Within DFT-LDA, Hf3TiZn4 (Im-3m, No. 229) is found to have a density of states within about 0.4 eV of the Fermi energy of 0.566 states/eV per atom.
Ti2MoZr6N3 (C2/m, No. 12) was studied in GGA-PBEsol, where its density of states within about 0.4 eV of the Fermi energy equals 0.747 states/eV per atom.
Within vdW-DF3-opt2, In6N2P2SbAs (P1, No. 1) is found to have a density of states within about 0.4 eV of the Fermi energy of 0.086 states/eV per atom.
Cu3Au-type Ni3Sn was studied in GGA-PBEsol, where its density of states within about 0.4 eV of the Fermi energy equals 0.845 states/eV per atom, its Hill shear modulus equals 88.58 GPa, its Young's modulus (Voigt–Reuss–Hill average) equals 229.9 GPa, its elastic constant C11 equals 275.5 GPa, its elastic constant C12 equals 146.5 GPa and its elastic constant C44 equals 109.5 GPa.